DFT results

[EAM (force field)] CoPdNi3 (No. 8) (remark: without LO-TO splitting): highest zone-center phonon frequency = 277 cm-1
[MACE-MPA-0 (machine-learned potential)] Zr5In (No. 65) (remark: without LO-TO splitting): highest zone-center phonon frequency = 133 cm-1
[PET-OMat-S+D3(BJ) (machine-learned potential)] SrCaGe (No. 216) (remark: without LO-TO splitting): highest zone-center phonon frequency = 160 cm-1
[PBEsol] Pd8GaTe2 (No. 2) (remark: doubtful: it relaxed to a cell whose proportions differ from the given one's by over 8%; without LO-TO splitting): highest zone-center phonon frequency = 231 cm-1